Simulation summary

Calculations on ordered Sr0.5Ca0.5Rh2Sn2 (Cmmm) with HSE12s yield a cell volume per atom of 21.9 Å³/atom.

Calculations on Pt3Ni2In (P4/mmm) (keeping the Pt3Ni2Au lattice) with PBEsol+SOC yield a magnetic moment per atom of 0.26 μ_B/atom.

With PET-OMat-S (machine-learned potential), we obtain for CaCoGeSi2 (I4mm) an elastic constant C44 of 41.48 GPa, a VRH Poisson's ratio of 0.307, a polycrystalline longitudinal sound velocity of 5.681 km s⁻¹, an isotropic aggregate VS of 3.000 km s⁻¹ and a Debye temperature from elastic constants of 390.6 K.

With PET-OMat-S (machine-learned potential), we obtain for La3CoSn (Pm-3m) a lowest optical phonon frequency at Γ (imaginary shown as negative) of 55.04 cm⁻¹.

With DFT-PBEsol, we obtain for Sr2MnO2F2 (I4/mmm) (on the lattice of Sr2CuO2F2) a magnetic moment per atom of 0.48 μ_B/atom.

Calculations on TiRuNiAl (F-43m) with optB88-vdW (remark: without LO-TO splitting) yield an ω_max(Γ) of 310 cm⁻¹.

Calculations on Sc2Ag3 (I4/mmm) (external pressure of 5 GPa) with DFT-HSE06 (remark: without LO-TO splitting) yield an ω_max(Γ) of 250 cm⁻¹.

With DFT-PBEsol, we obtain for Nb3Co (Pm-3n) (remark: without LO-TO splitting) an ω_max(Γ) of 316 cm⁻¹.

Calculations on ordered Cd0.5Zn0.5Te (Pmm2) (biaxially strained by +1% in the (001) plane) with DFT-r2SCAN yield a calculated smallest valence-to-conduction band gap at the same k-point of 1.352 eV.

With DFT-r2SCAN, we obtain for Ca4Po3Te (Pm-3m) (+2.4% biaxial strain in the (001) plane) (remark: without LO-TO splitting) an ω_max(Γ) of 166 cm⁻¹.

Calculations on KCdSbCl6 (P312) (biaxially strained by -1% in the (0001) plane) with SCAN yield a calculated band gap of 3.73 eV.

Calculations on AuPd2 (Immm) with DFT-PBEsol yield a bulk modulus of 194 GPa.

Measurements on Ag3Al (Mn type (cP20), P4332) find a density of 8.7 g/cm³. With DFT-r2SCAN, we obtain for Ag3Al (Pm-3m) a density of 8.743 g/cm3, a mean nearest-neighbour (NN) spacing of 2.866 Å, a cell parameter a of 4.053 Å and an average of the 12 shortest interatomic distances from the Al site of 2.866 Å.

Calculations on ordered NaAl0.5Ga0.5S1.5Te0.5 (P1) with DFT-r2SCAN yield an average distance between Ga and its 3 nearest neighbours of 2.289 Å.

With DFT (LDA), we obtain for CaPtNiSi2 (I-4m2) a formation energy of -0.86 eV/atom.

Calculations on Zr4C3N (Pm-3m) with DFT-PBEsol yield a cell volume per atom of 12.5 Å³/atom.

With DFT-PBEsol, we obtain for Hf2ZrTaTi8 (C2/m) a cell volume per atom of 18.0 Å³/atom.

With DFT-r2SCAN, we obtain for Cs2RbPF6 (Fm-3m) (keeping the Cs2RbAsF6 lattice) a mean nearest-neighbour (NN) spacing of 2.340 Å and an average of the 6 shortest interatomic distances from the P site of 1.996 Å.

Calculations on NaAlSe2 (C2) (uniaxial [010] strain of -1.2%) with DFT-HSE06 yield a calculated band gap of 3.67 eV.

Calculations on TiMoPtCu (Pmmm) with DFT-HSE06 yield a calculated band gap of 0.00 eV.

With DFT-PBEsol, we obtain for ordered Cd0.5Hg0.25Zn0.25Se (Pmm2) a bulk modulus of 54 GPa.

With DFT (LDA), we obtain for BaAuZnGa2 (I-4m2) a cell volume per atom of 21.2 Å³/atom.

Calculations on NbTi (Cmmm) (keeping the NbAl lattice) with DFT-HSE06 yield a DOS near EF (about ±0.2 eV) of 1.128 states/eV per atom and an average vF of 4.571 10⁵ m/s.

Calculations on ordered Si0.5Ge0.5BiSe3 (P31m) with r2SCAN+D3(BJ) yield a mh* (harmonic average over directions) of 0.538 m_0, a largest normal-mode wavenumber at the simulation cell's Brillouin-zone center of 446.9 cm⁻¹ and an alloy formation enthalpy from the P-31m parent compounds SiBiSe3 and GeBiSe3 of -1.631 meV atom⁻¹.